ωB97X-D3(BJ) predicts that gaseous YCp (name: (cyclopentadienyl)yttrium) (remark: a ground state's spin is unsure) has a Y-C distance (center to ligand) of 2.607 Å.